Within r²SCAN, Pb3In2O6 (I4/mmm) is found to have an energy of formation of -1.3 eV per atom.
Mg₃S₂Te (P6₃mc) was studied in GGA-PBEsol, where its energy of formation equals -1.2 eV per atom.
Within HSE, TaPt₂Se₃Te₃ (P3m1) (remark: doubtful: it includes the strain energy of another functional's geometry) is found to have an energy of formation of -0.5 eV per atom.
Within WC, Ag₇AuAl₂Sb (Cm) (remark: doubtful: it includes the strain energy of another functional's geometry) is found to have an energy of formation of -0.1 eV per atom.
Within SevenNet-l3i5 (machine-learned potential), TaCoNi₂ (Pmmn) is found to have an energy of formation of -0.3 eV per atom.
MgCd₅S₅Se (P3m1) was studied in DFT-LDA, where its energy of formation equals -0.8 eV per atom.
Ru3CoAl4 (Cmmm) was studied in SCAN (remark: doubtful: it includes the strain energy of another functional's geometry), where its energy of formation equals -0.8 eV per atom.
Cd2Pb8Se3STe6 (Pm) was studied in PET-OMAD-S (machine-learned potential) (remark: doubtful: the cells may differ in a second way, such as a distortion that only some of them made, so their differences needn't come from the stated change), where its energy of formation equals -0.3 eV per atom.